First-principles data

rocksalt CZr in Fm3̄m, substitutional Pb impurity at the Zr site, 1-in-16 replacement by DFT-r2SCAN → mean density of states in a window of roughly ±0.4 eV centred on EF 0.189 states/eV per atom
AuPd₂ in I4/mmm, neutral interstitial B, 27-atom supercell by rev-vdW-DF2 → mean density of states in a window of roughly ±0.4 eV centred on EF 1.014 states/eV per atom
In₃Ni₇ in C2/m, (010) surface plane, 5.7-Å-thick slab by DFT-PBEsol → surface energy 1.75 J/m²
CdHgGeSe4 in I-4, neutral Hg vacancy, 35-atom cell by B3LYP → calculated occupied-unoccupied gap 1.379 eV, total magnetic moment per cell 2 μB, largest on-site spin moment 0.296 μB
CuRu₄Zr₅ in P4/mmm, (110) surface plane, 4.6-Å-thick slab by DFT-r2SCAN → surface energy 1.90 J/m²
Co₄Mo₄Ti₇V in Amm2, mid pair by DFT-r2SCAN → minimum V–V separation 4.291 Å
Nb2Fe in I4/mmm, (100) surface, 6.2 Å film by r2SCAN+rVV10 → work function Φ 3.98 eV
Cu₇Zn in Fm3̄m, substitutional Ga impurity at the Zn site, 1-in-4 replacement by DFT-HSE06 → mean density of states in a window of roughly ±0.4 eV centred on EF 0.221 states/eV per atom